DFT results

## Zr2TiNi2 intermetallic (Immm)
r2SCAN results
mean Zr Bader volume: 16.3 Å^3
mean Ti Bader volume: 13.3 Å^3
mean Ni Bader volume: 19.0 Å^3

## LaRu2AsN (Cmcm)
r2SCAN results
mean La Bader volume: 19.4 Å^3
mean Ru Bader volume: 16.6 Å^3
mean As Bader volume: 16.8 Å^3
mean N Bader volume: 11.5 Å^3